First-principles data

Compound, Space group, Case, Theory, Remark, Surface formation energy [J m⁻²]
HfTaSi2C4, P3m1, "(11-20) slab, film thickness 8.1 Å", HSE06, doubtful: it includes the strain energy of another functional's geometry, 1.65
In3GaPAs3, P3m1, "(11-20) slab, film thickness 6.3 Å", r²SCAN+D4, -, 0.67
MgCe2Cu2, P4/mbm, "(100) slab, film thickness 7.7 Å", PBEsol, -, 1.37
Sr2SbBr, R-3m, "(11-20) slab, film thickness 7.1 Å", r²SCAN, -, 0.64
Pd5Se, C2/m, "(100) slab, film thickness 15.4 Å", optB86b-vdW, doubtful: it includes the strain energy of another functional's geometry, 1.61
Y2Cu6Al, P-3m1, "(10-10) slab, film thickness 13.9 Å", PET-OMat-S (machine-learned potential), -, 1.16
Ta4IrCo, P4/mcc, "(101) surface, 5.9 Å film", PET-OMat-S (machine-learned potential), -, 2.52
InCu3Au4Sn4, C2/m, "(100) slab, film thickness 6.6 Å", r²SCAN+SOC, doubtful: it includes the strain energy of another functional's geometry, 0.69